When the reaction O-H* + O-Sb(NMe2)2* → (O)2Sb(NMe2)* + HNMe2 (later ligand exchange; following O-H* + Sb(NMe2)3 → O-Sb(NMe2)2* + HNMe2; the grafted Sb is bonded to one O of the surface) on amorphous SiO2 with 4.1 OH per nm² (1.45 nm² cell) is calculated with HSE06-D3(BJ)//r2SCAN+rVV10 (remark: not checked against measurements; may be largely strain; one patch of a glass that a learned potential made), the ΔE to the non-interacting products (reaction energy) is 0.82 eV, the surface reaction energy excluding product desorption is 0.03 eV and the energy required to desorb the gaseous product is 0.79 eV.
When the ligand transfer F* + CH3COOH → CH3COO* + HF, which hands CH3COO to a top Zr atom (originally bonded to 6 F) on (100) surface of β-ZrF₄ (1.54 nm² slab cell) is calculated with ωB97M-V//r2SCAN+rVV10 (remark: not checked against measurements; the product has a lower form), the energy change of reaction, separated reactants to products after desorption is 0.15 eV and the E_des(product) is 0.99 eV.
When the surface reaction CCCH₂O* + O* ⟶ CCCHO* + OH* on the Ir(100) slab is calculated with rev-vdW-DF2 (remark: not checked against measurements), the ΔE of reaction with adsorbates at infinite separation is -0.38 eV.
When dissociation of adsorbed MoOBr₄ into MoBr₄* and O* on Si-terminated Mo₅Si₃(110) is calculated with r2SCAN+rVV10//rev-vdW-DF2 (remark: this method puts whole depositions too far uphill), the ΔE of reaction with adsorbates at infinite separation is -0.31 eV.
We ran RPBE//rev-vdW-DF2 on the reaction PF2* → PF* + F* on Rh(100) (remark: not checked against measurements) and found that its ΔE of reaction with adsorbates at infinite separation is -0.53 eV.
We ran ωB97M-V//r2SCAN+rVV10 on the ligand transfer F* + AlCl3 → Cl* + AlFCl2, which hands Cl to a top Mg atom (originally bonded to 5 F) on (110) MgF₂ surface (1.58 nm² slab cell) (remark: not checked against measurements; the ligand ends on another atom) and found that its ΔE (most strongly bound state found → separated products) is 2.78 eV.
When the reaction Ti(NMe2)3* → Ti(NMe2)2* + NMe2* (further dissociation; following Ti(NMe2)4 → Ti(NMe2)3* + NMe2*; the grafted Ti is bonded to three N of the surface) on bare β-Si3N4(0001) (A_cell = 1.50 nm²) is calculated with rev-vdW-DF2//r2SCAN+rVV10 (remark: not checked against measurements; the initial surface has a lower form), the ΔE_rxn (product minus reactant energy) is -1.05 eV.
When the elementary step cyclo[CH₂CH₂CH₂CHCH]_ads → cyclo[CH₂CH₂CHCHCH]_ads + H_ads at the Al-terminated NiAl(100) surface is calculated with r2SCAN+rVV10//rev-vdW-DF2 (remark: not checked against measurements), the ΔE of reaction with adsorbates at infinite separation is -0.37 eV.
When the splitting of surface-bound SiHCH₃ into surface-bound CH₃ and SiH on the Si-terminated (210) face of HfSi (b shortest, a longest) is calculated with r2SCAN+rVV10//rev-vdW-DF2 (remark: not checked against measurements), the ΔE of reaction with adsorbates at infinite separation is 0.90 eV.
When CH₃CH₂I* → C₂H₅* + I* on Ru(0001) with 1.9 chd per nm² (1.59 nm² cell, chd: 1,3-cyclohexadiene) is calculated with r2SCAN+rVV10//rev-vdW-DF2 (remark: not checked against measurements), the ΔE of reaction with adsorbates at infinite separation is -1.68 eV.
When the reaction AlH3Cl* + Cu* → AlH2Cl* + CuH* on Al/Cu-terminated η2-CuAl(001) (axes b < c < a) is calculated with r2SCAN+rVV10//rev-vdW-DF2 (remark: this method puts whole depositions too far uphill), the ΔE of reaction with adsorbates at infinite separation is -0.38 eV.
When the reaction AlH2(Cp)* → AlH(Cp)* + H* on Al/Cu-terminated θ-CuAl2(101) is calculated with r2SCAN+rVV10//rev-vdW-DF2 (remark: this method puts whole depositions too far uphill), the ΔE of reaction with adsorbates at infinite separation is -0.39 eV.
When the reaction N-Ta(NtBu)(NEt2)2* + H → N-Ta(NtBu)(NEt2)(NEtCHMe)* + H2 (hydrogen abstraction by a radical; following N-H* + Ta(NtBu)(NEt2)3 → N-Ta(NtBu)(NEt2)2* + HNEt2; the grafted Ta is bonded to one N of the surface) on θ-TaN(0001) capped by a complete NH layer in place of the next N plane (in-plane supercell area 0.89 nm²) is calculated with rev-vdW-DF2//r2SCAN+rVV10 (remark: not checked against measurements; a structure isn't fully relaxed; its electronic state is in doubt), the energy change on going from the separated reactants to the separated products is -1.05 eV, the reaction energy at the most stable site found, from separated reactants to separated products is -2.22 eV and the pre-desorption reaction energy, from separated reactants to adsorbed products is -1.08 eV.
When the reaction MoO2(acac)2* → MoO2(acac)* + acac* on Mo(321) (acac: acetylacetonate) is calculated with optB88-vdW//rev-vdW-DF2 (remark: this method puts whole depositions too far uphill), the ΔE of reaction with adsorbates at infinite separation is -1.71 eV.
We ran r2SCAN+rVV10//rev-vdW-DF2 on the reaction WOF* → WF* + O* on Si-terminated tetragonal WSi2(112) precovered with 9.6 O per nm² (1.24 nm² cell) (remark: this method puts whole depositions too far uphill; the surface itself rearranges; the layer rearranges into a higher form than its reference, and a lower one may exist; the layer rearranges into a lower form than its reference; an adsorbed state may be short-lived; the layer has a lower arrangement that the search missed; the search may have missed a lower arrangement of the layer; may include a further rebuilding of the surface) and found that its ΔE of reaction with adsorbates at infinite separation is -0.24 eV.
When the etch step (*O)2(*SiF)SiF + F(g) → (*O)2SiF2 + *SiF• (F• breaking the Si-Si dimer bond; O inserted in two of its back bonds) on Si(100)-(2×1):F with one F on each dimer atom (1.18 nm² slab cell) is calculated with ωB97M-V//r2SCAN+rVV10 with a CCSD(T) cluster correction (remark: not checked against measurements), the reaction energy from the separated reactants to the product is -4.35 eV.
When the MoSi₂(110) surface step SiClI(a) → SiCl(a) + I(a) (tetragonal phase, Mo/Si-terminated) is calculated with RPBE//rev-vdW-DF2 (remark: not checked against measurements), the ΔE of reaction with adsorbates at infinite separation is -0.39 eV.
We ran PBE0-D3(BJ) on r2SCAN+rVV10 geometries on the reaction Si-H + HBr → Si-Br + H2 of one molecule with one Si-H bond in hydrogenated amorphous SiCN with 21 atomic percent hydrogen (simulated as Si₄₆N₃₂C₂₆H₂₈) (one site selected for low TS energy, d(Si–H) = 1.49 Å, attacked Si with 1 H and 3 C neighbors, leaving H with 1 Si) (remark: the same calculation in r2SCAN+rVV10 missed its lab check on reaction energies; the glass is a bond-switching model; this glass's gap and easiest reactions may be those of defects) and found that its ΔE_rxn (vs. free molecule + empty glass, by-product removed to the gas phase, negative = favourable) is -1.06 eV.
We ran optB88-vdW//rev-vdW-DF2 on dissociation of adsorbed CH₂CHCHCH into CHCHCHCH* and H* on Al-terminated Ni₂Al₃(101̄1) (remark: not checked against measurements) and found that its ΔE of reaction with adsorbates at infinite separation is 0.24 eV.
When the reaction Sn-O + NH3 → Sn-NH2 + H-O of one molecule with one Sn-O bond in a-ZnSnO₃ (for a representative 2.04 Å bond between the Sn under attack (bound to 6 O) and the leaving-group O (bound to 2 Sn and 1 Zn, at 127° and 128° to the bond)) is calculated with r2SCAN+rVV10 (remark: this method missed its lab check on reaction energies; a learned potential made the glass; other bonds change too; the search is unsure in glasses with a metal; includes a lasting rearrangement of the glass), the ΔE_rxn (vs. free molecule + empty glass, negative = favourable) is 0.99 eV.
When the reaction Pt(CH3)2(cod)* + O* → Pt(CH2)(CH3)(cod)* + OH* on Pt(111) (cod: 1,5-cyclooctadiene) is calculated with r2SCAN+rVV10//rev-vdW-DF2 (remark: this method puts whole depositions too far uphill; an adsorbate's ring lies on the surface, and has nearly left its metal), the ΔE of reaction with adsorbates at infinite separation is -0.21 eV.
When the reaction Zn-O + H2 → Zn-H + H-O of one molecule with one Zn-O bond in a-InGaZnO₄ (lowest among the bonds of this kind examined) is calculated with rev-vdW-DF2 on r2SCAN+rVV10 geometries (remark: the same calculation in r2SCAN+rVV10 missed its lab check on reaction energies; a learned potential made the glass; the search is unsure in glasses with a metal; reducing the cations instead may be far more favourable; includes a lasting rearrangement of the glass), the ΔE_rxn (vs. free molecule + empty glass, negative = favourable) is -0.25 eV.
When the ligand transfer F* + Sn(acac)2 → acac* + SnF(acac), which hands acac to a top Sc atom (originally bonded to 5 F) on fivefold site on the (100) surface of ScF₃ (1.62 nm² slab cell) is calculated with RPBE//r2SCAN+rVV10 (remark: not checked against measurements), the energy of the adsorbed product state with respect to the separated reactants is 0.00 eV and the E_rxn for the most stable form of the surface found, isolated reactants to isolated products is -0.72 eV.
We ran RPBE//r2SCAN+rVV10 on the etch step (*C)2(*CH)CH → the surface without it + CH2(g) (CH2 leaving, with its neighbour's H) on hydrogen-terminated diamond(100) (2×1), a single H on every dimer atom (1.01 nm² slab cell) (remark: not checked against measurements) and found that its reaction energy to the separated products, at the best site found is 9.76 eV.
When the reaction Si-O + HCl → Si-Cl + H-O of one molecule with one Si-O bond in amorphous Al2SiO5 (mean over 3 typical bonds) is calculated with PBE0-D3(BJ) on r2SCAN+rVV10 geometries (remark: the same calculation in r2SCAN+rVV10 missed its lab check on reaction energies; a learned potential made the glass; the search is unsure in glasses with a metal; many such bonds gave no path; at some sites it includes a lasting rearrangement of the glass), the ΔE_rxn (vs. free molecule + empty glass, negative = favourable) is 1.53 eV.
When the formation of SiN(CH₃)₂* and H* from adsorbed SiHN(CH₃)₂ on (010)-oriented ScSi with Sc/Si surface termination (Miller indices for c < a < b) is calculated with r2SCAN+rVV10//rev-vdW-DF2 (remark: not checked against measurements), the ΔE of reaction with adsorbates at infinite separation is -0.17 eV.
We ran r2SCAN on r2SCAN+rVV10 geometries on the reaction Si-O + NH3 → Si-NH2 + H-O of one molecule with one Si-O bond in amorphous CaMgSi2O6 (at one 1.68 Å bond picked as typical, with the attacked Si bonded to 4 O, and the leaving O to 2 Si and 1 Ca at angles of 89° and 124° to the bond) (remark: the same calculation in r2SCAN+rVV10 missed its lab check on reaction energies; a learned potential made the glass; other bonds change too; the search is unsure in glasses with a metal; includes a lasting rearrangement of the glass) and found that its ΔE_rxn (vs. free molecule + empty glass, negative = favourable) is 1.40 eV.
We ran rev-vdW-DF2 on the reaction SiH₂Cl₂* → SiH₂Cl* + Cl* on Co/Si-terminated CoSi(100) precovered with 1.9 (EtCp) per nm² (slab cell with a surface area of 1.56 nm²) (remark: not checked against measurements; it may split as it lands) and found that its ΔE of reaction with adsorbates at infinite separation is -0.09 eV.
We ran rev-vdW-DF2//r2SCAN+rVV10 on the reaction C5H5* + H* → CpH (ligand's removal by adsorbed hydrogen; following CpH → C5H5* + H*) on Ta(110) surface, no adsorbates or surface termination groups (in-plane supercell area 1.23 nm²) (remark: not checked against measurements; its electronic state is in doubt) and found that its surface reaction energy excluding product desorption is 0.92 eV and its energy required to desorb the gaseous product is 2.93 eV.
We ran PBE0-D3(BJ) on r2SCAN+rVV10 geometries on the reaction P-O + H2S → P-SH + H-O of one molecule with one P-O bond in phosphosilicate glass with one P to eight Si (modelled as Si32P4O74) (at one 1.56 Å bond picked as typical, with the attacked P bonded to 4 O, and the leaving O to 1 P and 1 Si at an angle of 153° to the bond) (remark: the same calculation in r2SCAN+rVV10 missed its lab check on reaction energies; the glass is a bond-switching model) and found that its ΔE_rxn (vs. free molecule + empty glass, negative = favourable) is 0.71 eV.
We ran r2SCAN+rVV10 on the reaction Si-O + HBr → Si-Br + H-O of one molecule with one Si-O bond in a-Hf₂Si₂O₅N₂ (one bond chosen as representative, 1.67 Å long, coordination 2 O + 2 N at the attacked Si and 2 Si at the leaving O, angle at that O 129°) (remark: this method missed its lab check on reaction energies; a learned potential made the glass; other bonds change too; the search is unsure in glasses with a metal) and found that its ΔE_rxn (vs. free molecule + empty glass, negative = favourable) is 1.26 eV.
We ran RPBE//rev-vdW-DF2 on the reaction AlH2(acac)* → AlH(acac)* + H* on Co(0001) (acac: acetylacetonate) (remark: this method puts whole depositions too far uphill) and found that its ΔE of reaction with adsorbates at infinite separation is -1.82 eV.